{"formula": "TaScO₄", "sg": "Pmn2₁", "case": "(100) surface, thickness t = 3.9 Å", "xc": "HSE06 hybrid DFT", "surface energy per unit area [J/m²]": 0.48}
{"formula": "AlWO₄", "sg": "P2₁/c", "case": "(001) surface, thickness t = 10.0 Å", "xc": "DFT-LDA", "remark": "doubtful: it includes the strain energy of another functional's geometry", "surface energy per unit area [J/m²]": 1.84}
{"formula": "InLa₈Mg₂", "sg": "C2/m", "case": "(110) surface, thickness t = 10.4 Å", "xc": "rMS-RPBEl", "remark": "doubtful: it includes the strain energy of another functional's geometry", "surface energy per unit area [J/m²]": 0.81}
{"formula": "NiPt₈", "sg": "I4/mmm", "case": "(100) surface, thickness t = 8.2 Å", "xc": "HSE06 hybrid DFT", "remark": "doubtful: it includes the strain energy of another functional's geometry", "surface energy per unit area [J/m²]": 1.99}